DFT results

- OH adsorbed on α-cristobalite SiO2(101) with 4.9 Cl per nm², coverage 0.61 per nm², intact: r²SCAN+rVV10 (remark: not checked against measurements; at best metastable, as a reacted form is lower in r2SCAN+rVV10) energy of adsorption, negative when adsorption is favorable -0.44 eV
- ZrCl4 adsorbed on bare monoclinic WO3(001), coverage 0.92 per nm², intact: RPBE-D3//r²SCAN+rVV10 (remark: not checked against measurements) energy of adsorption, negative when adsorption is favorable -0.56 eV
- SiMe4 adsorbed on fluorinated bixbyite In2O3(111), with 3.4 bridging F per nm², associative (non-dissociative) adsorption at 0.56 nm⁻²: RPBE-D3//r²SCAN+rVV10 (remark: not checked against measurements) energy of adsorption, negative when adsorption is favorable -0.50 eV
- CoH(PF<sub>3</sub>)<sub>4</sub>/CoSi(100) adsorption system (Co/Si-terminated, 20.5 Co/nm² preadsorbed), surface cell area 1.56 nm²: RPBE//rev-vdW-DF2 (remark: the same calculation in rev-vdW-DF2 missed its lab check on clean surfaces; may include the slab's own magnetism; it may split as it lands) E<sub>ad</sub> (negative = bound) 0.92 eV
- NO(ads) on Ru(0001) at a preadsorbed hfac coverage of 1.3 nm⁻², 1.59 nm² cell, hfac: hexafluoroacetylacetonate: rev-vdW-DF2 (remark: this method missed its lab check on clean surfaces) E<sub>ad</sub> (negative = bound) -2.92 eV
- F-precovered Mo(110) (10.7 F per nm²) with adsorbed MoO<sub>2</sub>F<sub>2</sub>, surface cell area 1.12 nm²: rev-vdW-DF2 (remark: this method missed its lab check on clean surfaces; the layer rearranges into a higher form than its reference, and a lower one may exist; the layer has a lower arrangement that the search missed) E<sub>ad</sub> (negative = bound) -3.07 eV
- Rh(hfac)(CO)2 adsorbed on Rh(211) precovered with 5.6 O per nm², 1.78 nm² cell, hfac: hexafluoroacetylacetonate: RPBE//rev-vdW-DF2 (remark: the same calculation in rev-vdW-DF2 missed its lab check on clean surfaces) E<sub>ad</sub> (negative = bound) 0.28 eV
- pyridine adsorbed on hydroxylated α-Al2O3(0001), with 5.1 terminal OH and 5.1 bridging OH per nm², coverage 0.73 per nm², intact: ωB97M-V//r²SCAN+rVV10 (remark: not checked against measurements; a bond of the surface opens) energy of adsorption, negative when adsorption is favorable -1.40 eV
- SF<sub>6</sub>/monoclinic HfO<sub>2</sub>(001) adsorption system, bare surface, associative (non-dissociative) adsorption at 0.95 nm⁻²: RPBE-D3//r²SCAN+rVV10 (remark: not checked against measurements; the surface is metastable, as it has a lower form) energy of adsorption, negative when adsorption is favorable -0.09 eV
- C<sub>2</sub>H<sub>6</sub> on the bare AlN(10-10) surface, associative (non-dissociative) adsorption at 1.08 nm⁻²: ωB97M-V//r²SCAN+rVV10 (remark: not checked against measurements) energy of adsorption, negative when adsorption is favorable -0.54 eV
- ZnEt2 adsorbed on bare diamond(100), with symmetric dimers (2×1), associative (non-dissociative) adsorption at 0.99 nm⁻²: rev-vdW-DF2//r²SCAN+rVV10 (remark: the same calculation in r2SCAN+rVV10 missed its lab check; at best metastable, as a reacted form is lower in r2SCAN+rVV10) energy of adsorption, negative when adsorption is favorable -1.05 eV
- IrCp(CO)2 adsorbed on Ir(211) precovered with 5.5 H per nm², surface cell area 1.82 nm²: r²SCAN+rVV10//rev-vdW-DF2 (remark: the same calculation in rev-vdW-DF2 missed its lab check on clean surfaces; an adsorbate's ring lies on the surface, and has nearly left its metal) E<sub>ad</sub> (negative = bound) -4.24 eV
- HNMe2 adsorbed on Ge(100)-(2×1), with one SH and one H on each dimer, and every SH on the same side of the row, coverage 0.78 per nm², intact: ωB97M-V//r²SCAN+rVV10 (remark: not checked against measurements; at best metastable, as a reacted form is lower in r2SCAN+rVV10) energy of adsorption, negative when adsorption is favorable -0.44 eV
- H<sub>2</sub> adsorbed on Ru/Si-terminated CsCl-type RuSi(110) precovered with 6.2 P per nm², surface cell area 0.97 nm²: RPBE//rev-vdW-DF2 (remark: the same calculation in rev-vdW-DF2 missed its lab check on clean surfaces) E<sub>ad</sub> (negative = bound) 0.04 eV
- Pt(MeCp)Me3 adsorbed on bare GaN(10-10), coverage 1.01 per nm², intact: HSE06-D3//r²SCAN+rVV10 (remark: not checked against measurements; partly dissociated, with a bond stretched by over 18%; at best metastable, as a reacted form is lower in r2SCAN+rVV10) energy of adsorption, negative when adsorption is favorable -1.92 eV
- CH3 adsorbed on Si-terminated tetragonal WSi2(112) precovered with 4.8 CH3 per nm², surface cell area 1.24 nm²: rev-vdW-DF2 (remark: this method missed its lab check on clean surfaces) E<sub>ad</sub> (negative = bound) -1.56 eV, adsorption energy penalty vs. the clean surface (positive = weaker binding) 1.34 eV